Simulation summary

Crystal, Symmetry, System, Functional, Remark, Result
"bare, unpassivated NiSi(010) (space group No. 62, Pnma setting, b shortest)", -, "C atom (bonded to 3 H and N; one of 8 alike) of intact adsorbed Zr(NMe2)4, coverage 0.44 per nm²", RPBE ΔSCF on r²SCAN+rVV10 geometries, "its lab check passed, but had no case like this; the thin slab distorts; the surface is metastable, as it has a lower form; partly dissociated, with a bond stretched by over 18%; a charge-transfer final state, so the main line may lie higher", "binding energy of the C 1s photoemission line (zero at the Fermi level, calibrated using one measured line) 285.94 eV"
glassy CaMgSi₂O₆, -, "reaction Mg-O + NH3 → Mg-NH2 + H-O of one molecule with one Mg-O bond, at one 2.01 Å bond picked for a low transition state, with the attacked Mg bonded to 4 O, and the leaving O to 1 Si, 2 Mg and 1 Ca at angles of 87°, 113° and 126° to the bond, with the molecule beside it, before it reacts", r²SCAN+rVV10, a learned potential made the glass; other bonds change too, QTAIM charge of the attacked Mg center 1.71 e; leaving O Bader charge -1.62 e; Bader charge on the N atom of the molecule -1.36 e; net atomic charge of the transferred H from Bader analysis 0.42 e
"Br-substituted 2H-WSe₂ (P63/mmc, 1.56% of Se replaced, N_Br = 5.0×10²⁰ cm⁻³)", -, "bulk layered crystal, periodic array of neutral dopants, at the undoped r2SCAN+rVV10 lattice, no spin-orbit coupling", LAK on r²SCAN+rVV10 geometries, not checked against measurements, Fermi level position above the conduction band edge of the undoped host in the rigid-band approximation (RBA) at the same electron count 0.133 eV; g(EF) of the undoped host in the rigid-band model at equal electron concentration 6e+21 per eV per cm³
α-cristobalite SiO₂(101) surface with 4.9 single silanol groups per nm², -, "band of the antisymmetric Si-O stretch of O bonded to two Si (one mode per cell) at the reacting site before the step O-SiMe3* + [AlMe2(OiPr)]2 → O-Al2Me3(OiPr)2* + SiMe4 (earlier: SiMe3(NMe2) binds at O-H and loses NMe2 as HNMe2), 1.6 nm² cell", rev-vdW-DF2, not checked against measurements, out-of-plane IR intensity per cell 340 km/mol
magnesium monoxide (MgO), Fm3̄m, "Au at the Mg position (Au_Mg), net spin 1 μB at charge 0 and 0 μB at charge -1", HISS, such values missed their lab check, "classical (Franck-Condon) emission energy for radiative electron capture at charge 0 2.15 eV; vertical photoionisation energy for electron release from charge state -1 5.16 eV; vertical transition energy for radiative hole capture, initial charge state -1 2.66 eV; vertical excitation energy from the VBM to the defect level, initial charge state 0 5.66 eV"
transformation of Si(OH)₃(Si(GeH₃)₂(SiH₃)) into Si(OH)₄ and SiH(GeH₃)₂(SiH₃) by reaction with H₂O under aqueous conditions, -, "undissociated molecules at 1 mol/L in pure water, no explicit solvent", PBE0-D3(BJ)/SMD//B3LYP-D4, checked against only a few measurements, reaction free energy at 25 °C -94.7 kJ mol⁻¹
bare Mo(110), -, "loss peak (mostly the C-H stretch of CH3 bonded to N; the lower in wavenumber of 2 such) in the infrared difference spectrum (after less before, reacting groups only, field normal to the surface, 20 cm-1 line width) of the step NMe2* → MeN=CH2* + H* (earlier: NMe2 is adsorbed alone), 1.1 nm² cell", r²SCAN+rVV10, such values missed their lab check in r2SCAN+rVV10; the product may have lower forms, harmonic wavenumber 2866 cm-1
hydroxylated m-HfO₂(1̄11) surface with 2.3 nm⁻² terminal and 2.3 nm⁻² bridging OH, -, "reaction O-H* + O-ZrCl3* → (O)2ZrCl2* + HCl (later ligand exchange; following O-H* + ZrCl4 → O-ZrCl3* + HCl; the grafted Zr is bonded to two O and one OH of the surface), 1.31 nm² cell", transition-state theory on rev-vdW-DF2//r²SCAN+rVV10, r2SCAN+rVV10 missed its lab check on barriers; a lower path may exist; the products lie above the transition state, base-10 logarithm of the rate constant in s⁻¹ for crossing the activation barrier at 100 °C -5.2; base-10 logarithm of the rate constant in s⁻¹ for crossing the activation barrier at 200 °C -1.3; base-10 logarithm of the rate constant in s⁻¹ for crossing the activation barrier at 300 °C 1.3; base-10 logarithm of the rate constant in s⁻¹ for crossing the activation barrier at 400 °C 3.1
RuCl adsorbed on Ru/Si-terminated CsCl-type RuSi(110) precovered with 14.4 Si per nm², -, 0.97 nm² cell, rev-vdW-DF2, an adsorbed state may be short-lived, "d_min(Ru–Si), adsorbate Ru to surface Si 2.31 Å; shortest Ru_ads–Ru_surf distance 2.90 Å; d_min(Cl–Si), adsorbate Cl to surface Si 2.30 Å; internal Ru-Cl bond length of the adsorbate 2.58 Å"
aqueous [In(C3H4N2)3(H2O)3]³⁺, -, "octahedral, singlet, ligand bound by 3 ring N, protonated at ring N ×3; ligand, in any protonation state: imidazole", ωB97M-V/SMD//B3LYP-D4 with no outer waters, -, energy of the highest occupied molecular orbital -9.568 eV; lowest unoccupied molecular orbital (LUMO) energy (state may be diffuse) 0.161 eV; solvation energy ΔE_solv in implicit solvent -1496.3 kJ mol⁻¹; μ (center-of-mass origin) 10.01 D
Ga-Zn-O in the amorphous phase (Ga:Zn at. ratio 1:5), -, "Ga atom (bonded to 4 O; 3.54 Å from the defect) at an O vacancy (charge +2; the missing O was bonded to 4 Zn; nearest metals Zn at 2.0 Å, Zn at 2.2 Å, Zn at 2.6 Å, Zn at 2.9 Å and Zn at 3.3 Å)", LAK on r²SCAN geometries, such values missed their lab check; a learned potential made the glass, ⁷¹Ga NMR quadrupolar coupling parameter C_Q -15.1 MHz
Rh(111) + 5.4 Br/nm² (adsorbed on the bare surface), -, "removal of one surface atom as RhBr3(g), 0.75 nm² cell", rev-vdW-DF2//r²SCAN+rVV10, not checked against measurements; an upper bound; r2SCAN+rVV10's magnetism here may be an artefact, "lowest removal energy found among the sites, with any ligands supplied by the surface 8.06 eV"
third transition state in the aqueous oxidation of the Si-Si bond of Si(SiH3)3-SiH3 (a cluster model of silicon) by H2O2 with HF, -, "3 further explicit waters, etchant at 1 mol/L, its parts already together, multistep oxidation; at this point: Si-O forms, O-O breaks and H transfer", ωB97M-V/SMD//B3LYP-D4, -, Wiberg bond order between the central Si and the leaving Si 0.14; central Si atomic charge (IAO) -0.48 e; IAO charge on the leaving Si 1.04 e; forming-bond Si–O Wiberg index 0.15
a shorted capacitor of polar (Pca21) Hf0.5Zr0.5O2 (001) between O-ended RuO2(100) electrodes, -, "8 cation planes thick, ordered alloy, rutile RuO2 strained to fit the film, abrupt single-domain model, polarization counted from cubic fluorite, with 1/2 O added and 1/2 H added for each outermost cation at its top interface", r²SCAN+rVV10, not checked against measurements; an energy is sensitive to spin, energy per unit area for upward polarization relative to downward -0.81 J m-2
hexagonal La2O3, P-3m1, "Si on La's site, net spin 0 μB at charge +1 and 1 μB at charge 0", DD-r²SCAN + one-dimensional multiphonon theory with HSE06 coupling, "one charge is never the lowest (negative U); depends on the cell's size; from an extrapolated curve; near or past the s-wave limit, so it only shows fast capture; such values missed their lab check badly, and real capture can be far faster", direct MPE electron capture cross section at 300 K (initial charge +1) 1.1e-13 cm²
initially clean GaN(101̄0) with 3.0 adsorbed HBr molecules per nm², -, "removal of one surface atom as NH3(g), 0.99 nm² cell", HSE06//r²SCAN+rVV10, not checked against measurements; an upper bound, "lowest removal energy found among the sites, with any ligands supplied by the surface 5.54 eV"